At the rVV10 level, TeAsI in P63mc shows a theoretical band gap of 0.91 eV.